At the PBEsol+D3 level, Cs2SrCdCl6 in Fm-3m (+1.6% biaxial strain in the (110) plane, other dimensions held) shows a calculated band gap Eg of 4.09 eV.

At the HSE06 level, CaMgPd2O6 in Amm2 shows a calculated band gap Eg of 2.72 eV.

According to HSE06, hexagonal InGaO3 in P6_3/mmc (+1.6% biaxial strain in the (11-20) plane, other dimensions held) has a calculated band gap Eg of 2.97 eV. As measured, unstrained InGaO3 (β-Ga2O3 type, C2/m) has a band gap of 3.3 eV (approximate).

At the PBEsol level, Pd3In in Pm-3m shows a calculated band gap Eg of 0.00 eV.